monoclinic ClCuIn$_2$Se$_3$(010) surface [Cm], 10.2 Å film by TM => conduction band minimum below the vacuum level 4.44 eV
monoclinic GeSn(001) surface [P2$_1$], 15.1 Å film, hydrogen-capped by DFT-PBEsol => conduction band minimum below the vacuum level 4.32 eV
monoclinic CuS$_3$SrY(010) surface [P2$_1$/m], 7.7 Å film by HISS => conduction band minimum below the vacuum level 2.57 eV
trigonal BaGaGeH(11-20) surface [P3m1], 6.5 Å film by r2SCAN+D3(BJ) => conduction band minimum below the vacuum level 3.57 eV
orthorhombic Cd$_5$S$_3$Se$_2$(010) surface [Imm2], 10.5 Å film by mTASK => conduction band minimum below the vacuum level 3.09 eV
BaAgBiTe3 [P21/m], (010) surface, 9.0 Å film by HISS => conduction band minimum below the vacuum level 3.46 eV
orthorhombic CaMg$_2$S$_3$(010) surface [Immm], 8.1 Å film by DFT (LDA) => conduction band minimum below the vacuum level 2.51 eV
trigonal Bi$_2$K$_3$Na$_3$(11-20) surface [P3m1], 14.1 Å film by HSEsol => conduction band minimum below the vacuum level 2.54 eV